| crystal | space group | case | experiment | functional | result |
|---|---|---|---|---|---|
| NaSrTc2O6 | I-42m | double counting: following, kelvin: 600 | - | PBEsol+DMFT at 600 K, paramagnetic | DMFT bandgap Eg in the PM phase 0.0 eV; ratio of the DMFT effective mass to the band mass 2.4; γ_DMFT per f.u. 34.9 mJ/(mol K²); maximum single-axis long-lived local moment of the paramagnetic phase from DMFT 1.1 μ_B; maximum instantaneous local moment along a single axis (DMFT) 2.05 μ_B |
| monoclinic Ho4CoNi3 | Pm | - | - | DFT-r2SCAN | cell volume per atom 19.6 Å³/atom |
| triclinic Cd3GaSb3 | P-1 | - | - | r2SCAN+rVV10 | ρ_calc 6.13 g/cm3; formation energy ΔEcp relative to the most competing phases 83 meV atom⁻¹; cohesive energy 2.22 eV/atom; DOS at EF 0.08 per eV per atom |
| orthorhombic Cu3VTe2Se2 | Cmm2 | - | - | DFT-r2SCAN | magnetic moment per atom 0.00 Bohr magnetons per atom |
| trigonal K2AgCrCl6 | P-3m1 | - | - | r2SCAN+U | magnetic moment per atom 0.00 Bohr magnetons per atom |
| low-pressure Mg3BN3 | - | - | - | DFT-PBE | ΔHf -0.85 eV/atom |
| rhombohedral Rb3GdCu2S4 | R-3m | - | - | DFT-r2SCAN | cell volume per atom 25.1 Å³/atom |
| tetragonal V2TcSi | P4_122 | - | - | DFT-r2SCAN | ρ_calc 7.34 g/cm3; formation energy ΔEcp relative to the most competing phases -23 meV atom⁻¹; cohesive energy 5.72 eV/atom; DOS at EF 0.56 per eV per atom |
| Gd2Zr2O7 | Fd-3m | - | - | DFT-r2SCAN | site magnetic moment (max.) 6.86 μ_B; net magnetization 0.00 T; magnetic energy difference ΔE = E_other − EFM (lowest-energy other order) -2 meV per magnetic atom |
| rhombohedral Ag2RuSbO6 | R-3 | - | - | DFT-r2SCAN | ΔHf -0.97 eV/atom |
| Na2FeIO6 | R-3 | - | - | DFT-r2SCAN | cell volume per atom 11.0 Å³/atom |
| rhombohedral Fe3Co4NiGa2 | R3m | - | - | DFT-PBEsol | cell volume per atom 11.2 Å³/atom |
| rhombohedral LuY3AgAu3 | R-3m | nonmagnetic calculation | - | DFT-r2SCAN | cell volume per atom 22.8 Å³/atom |
| monoclinic P2NBrCl6 | C2/c | - | - | r2SCAN+D4 | cell volume per atom 28.4 Å³/atom |
| hexagonal ZrCr2B6 | P6/mmm | - | - | DFT-r2SCAN | ρ_calc 5.55 g/cm3; formation energy ΔEcp relative to the most competing phases 40 meV atom⁻¹; cohesive energy 6.08 eV/atom; DOS at EF 0.30 per eV per atom |
| cubic Sc2CuHg | Fm-3m | - | - | r2SCAN, fully quasi-harmonic | mean linear thermal expansion coefficient at 300 K within the full quasi-harmonic approximation (r2SCAN) 14.7 10⁻⁶/K |
| YCoB4 | Cmcm | - | - | DFT-r2SCAN | ρ_calc 5.68 g/cm3; formation energy ΔEcp relative to the most competing phases 64 meV atom⁻¹; cohesive energy 6.13 eV/atom; DOS at EF 0.24 per eV per atom |
| rhombohedral Cs8Tl3In3 | R3 | - | - | DFT-PBE | magnetic moment per atom 0.00 Bohr magnetons per atom |
| orthorhombic SrAlF5 | Cmcm | - | - | DFT-r2SCAN | ρ_calc 3.80 g/cm3; formation energy ΔEcp relative to the most competing phases 49 meV atom⁻¹; cohesive energy 5.40 eV/atom |
| monoclinic RaCuMn2O6 | Cm | - | - | DFT-r2SCAN | ΔHf -2.01 eV/atom |
| monoclinic Mn3Ga4Si3N10 | C2 | - | - | DFT-r2SCAN | magnetic moment per atom 0.00 Bohr magnetons per atom |
| monoclinic BeP2O4F4 | Cc | - | - | DFT-HSE06 | calculated minimum vertical gap between the valence and conduction bands 8.34 eV |
| SrRu2P2 | I4/mmm | - | - | DFT-r2SCAN | cell volume per atom 18.4 Å³/atom |
| cubic Li3NbS4 | P-43m | - | Li3NbS4 (rock salt): density 2.92 g/cm³ (powder, mechanochemically prepared, may contain amorphous phase, gas pycnometry) | r2SCAN+rVV10 | ρ_calc 1.87 g/cm3; formation energy ΔEcp relative to the most competing phases 97 meV atom⁻¹; cohesive energy 4.25 eV/atom |
| rhombohedral HgTiO3 | R3c | - | - | DFT-r2SCAN | ρ_calc 8.54 g/cm3; formation energy ΔEcp relative to the most competing phases 72 meV atom⁻¹; cohesive energy 4.80 eV/atom |
| (C4N2Cl4)(Cl2)2 | P-1 | - | - | r2SCAN+D4 | cell volume per atom 21.1 Å³/atom |
| tetragonal Lu2BiZrO4 | P4/mmm | - | - | DFT-r2SCAN | cell volume per atom 15.7 Å³/atom |
| trigonal RbLuMg3Se5 | P3m1 | - | - | r2SCAN+rVV10 | ΔHf -1.64 eV/atom |
| rhombohedral LaBiSe3 | R3m | - | - | DFT-PBE | magnetic moment per atom 0.00 Bohr magnetons per atom |
| L21 ScPd2Ga | - | - | - | DFT-PBE | ρ_calc 8.33 g/cm3; cohesive energy 4.40 eV/atom; DOS at EF 0.51 per eV per atom |
| hexagonal BCl3 | P6_3/m | - | BCl3 (hexagonal, P63): density 1.8 g/cm³ (calculated from crystal structure) | r2SCAN+rVV10 | ρ_calc 1.96 g/cm3; formation energy ΔEcp relative to the most competing phases -419 meV atom⁻¹; cohesive energy 3.73 eV/atom |
| Li3VO4 | P63mc | gap: G0W0 | - | the Bethe-Salpeter equation (on r2SCAN's bands, from G0W0's gap) | calculated excitation energy of the lowest bright exciton (using the G0W0 quasiparticle gap) 4.48 eV |